Simulation summary

BEEF-vdW run on Ca2MnI6 (R-3) finished: calculated band gap = 2.10 eV
r2SCANh run on Sn2MgO3 (Pmn21) finished: calculated band gap = 2.11 eV
MN12-SX run on NaSr4Ta3O12 (Im-3m) finished: calculated band gap = 4.94 eV
LDA run on Ge2MoTe4 (C2/m) (remark: doubtful: it relaxed to a cell whose proportions differ from the given one's by over 8%) finished: calculated band gap = 0.00 eV
r²SCAN run on Bi2S2Te (Immm) finished: calculated band gap = 1.04 eV
HSE06 run on Hf4Ru5Zn (P4/mmm), at 15 GPa finished: calculated band gap = 0.00 eV
HSE06 run on Ga2AlPTe3 (Cm) finished: calculated band gap = 0.42 eV
MS1 run on chalcopyrite CuGaS2 (I-42d), -1.2% biaxial strain in the (110) plane finished: calculated band gap = 1.24 eV; vs experiment: unstrained CuGaS2 (I-42d): band gap 2.49 eV
r²SCAN run on Pb4BiSbBr2 (Cmmm) finished: calculated band gap = 0.00 eV
HSE06+D3 run on C3H12GaN (R3m), at 2 GPa finished: calculated band gap = 6.80 eV
HSE06+D3 run on dimorphite (tetraarsenic trisulfide), +0.5% biaxial strain in the (001) plane finished: calculated band gap = 2.98 eV
DD-RSH-CAM run on CaMgPb2P4 (I-4) finished: calculated band gap = 1.03 eV
HSEsol run on Fe6Co (R-3m), at 4.5 GPa finished: calculated band gap = 0.00 eV
r2SCAN+D4 run on C7H7ClO4 (P-1), +4.5% biaxial strain in the (010) plane, other dimensions held finished: calculated band gap = 3.15 eV
HSE06 run on Sc2CrAuC (Cmmm), spins parallel finished: calculated band gap = 0.00 eV
HSE06 run on Pd3Al (Fm-3m) finished: calculated band gap = 0.00 eV